DFT results

[r2SCAN] SrPdSi(2 0 1) slab (P2_13): workfunction = 3.38 eV
[PBEsol] FeNiSi (Pnma): bulk modulus K = 193 GPa
[r2SCAN+U] Sr2YMn2FeO9 (P-3c1): density = 5.70 g/cm3, energy above the convex hull of competing phases = 16 meV atom⁻¹
[HSE06 fit to orders] Co4Fe8V3O18(PO4)3 (C2), transition: Néel: mean-field Néel temperature T_N from HSE06 energy mapping = 487 K, θCW (HSE06, fit to magnetic configurations) = -180 K, HSE06 spin-wave bandwidth from exchange constants fitted to magnetic orderings = 88 meV, spin-wave velocity (HSE06, total-energy mapping) = 15.4 km/s
[r2SCAN] TaGa2Ge2 (I4/mmm): maximum local magnetic moment = 0.30 μB, magnetization = 0.00 T, spin polarization ratio at the Fermi energy (absolute value) = 0.00 %, energy of the lowest non-ferromagnetic order relative to the ferromagnetic state = -12 meV per magnetic atom
[r2SCAN] Li2Rh2Zn2B (I4/mmm): ΔEf = -0.28 eV/atom
[HSE06] Mn3Fe9O16 (P2): magnetic moment = 0.68 μB per atom
[r2SCAN+rVV10] CuTiTeO5 (P-1): ΔEf = -1.82 eV/atom